| crystal | space group | case | theory | minimum O-Os distance [angstrom] | distance between the O atom and the closest Os site of the perfect lattice [angstrom] |
|---|---|---|---|---|---|
| Os | P63/mmc | interstitial O, most stable site, O next to 4 Os | r²SCAN | 1.90 | 1.51 |